Calculated properties

free-standing (001) slab of antipolar orthorhombic (Pbca) Hf0.5Zr0.5O2 with 6 cation layers, indexed on a 10.0 × 5.2 × 5.1 Å cell, Hf and Zr in alternate planes, bare, doped with 1 Si for Hf per 53 Å² cell, dopants in the second cation layer | PBEsol on r²SCAN+rVV10 geometries (remark: the same calculation in r2SCAN+rVV10 missed its lab check) | seg. energy vs. mid-slab position (negative = favourable) -1.248 eV per Si